DFT results

Calculations on the reaction O-WCl4* + SiH4 → O-WHCl3* + SiH3Cl (ligand swap with a co-reactant; following O-H* + WCl5 → O-WCl4* + HCl; the grafted W is bonded to one O and one OH of the surface) on hydroxylated (101) surface of α-cristobalite SiO2, 4.9 OH nm⁻², all single silanols (A = 1.63 nm² per surface cell) with HSE06-D3(BJ)//r2SCAN+rVV10 with a ωB97M-V cluster correction (remark: not checked against measurements) yield an adsorption energy before reaction (negative if bound) of -0.35 eV, a reaction energy after desorption of the gaseous product, relative to the separated reactants of 0.09 eV, an E(adsorbed products) − E(separated reactants), before desorption of -0.31 eV and an E_des of the gaseous product of 0.40 eV. Calculations on the reaction C2H4(g) → C2H4* (addition to dangling bonds; one C atom bonds to each site) at two neighbouring rebonded atoms at a step's foot (bare Si and bare Si) on clean Si(001)-(2×1) terraces separated by rebonded SB steps (A = 4.73 nm² per surface cell) with HSE06-D3(BJ)//r2SCAN+rVV10 (remark: not checked against measurements; the steps were kept buckled, though a level form with spins is lower in some methods) yield an adsorption energy before reaction (negative if bound) of -0.88 eV. Calculations on the etch step HCl(g) → Cl (on 1 Hf) + H (on 1 O) (HCl splitting its H-Cl bond, starting over Hf and O) on a-HfO2 surface, OH coverage 6.7 nm⁻² (surface area of 1.19 nm² per cell) with ωB97M-V//r2SCAN+rVV10 (remark: not checked against measurements; one patch of a glass that a learned potential made) yield an adsorption energy before reaction (negative if bound) of -0.38 eV and an energy of reaction, separated reactants to product of -1.14 eV. With ωB97M-V//r2SCAN+rVV10, we obtain for the reaction SiCl2(g) + H* → SiHCl2* (insertion in a surface bond) at a surface Si atom on unrelaxed (coherent) Si0.5Ge0.5(001)-(2×1) layer with the in-plane lattice of Si, −2.0% strain, H-terminated surface (A = 2.36 nm² per surface cell) (remark: not checked against measurements; one random arrangement of the alloy) an adsorption energy before reaction (negative if bound) of -0.57 eV and a product energy referenced to the separated reactants of -1.80 eV. Calculations on the reaction O-H* + ZrCl4 → O-ZrCl3* + HCl (first ligand exchange) on Ge(100)-(2×1), with one OH and one H on each dimer, and every OH on the same side of the row (1.28 nm² cell) with HSE06-D3(BJ)//r2SCAN+rVV10 (remark: not checked against measurements) yield an adsorption energy before reaction (negative if bound) of -1.74 eV, a reaction energy after desorption of the gaseous product, relative to the separated reactants of -0.83 eV, an E(adsorbed products) − E(separated reactants), before desorption of -0.95 eV and an E_des of the gaseous product of 0.12 eV. With RPBE//r2SCAN+rVV10, we obtain for the etch step PF3(g) → F (on 1 Si) + PF2 (on 1 N), with the surface's N-Si and N-Si parted (PF3 breaking its P-F bond) on bare β-Si3N4(10-10) (1.32 nm² cell) (remark: not checked against measurements) a reactant adsorption energy (negative if bound) of -0.29 eV and a relative energy of the product (separated reactants = 0) of -3.15 eV.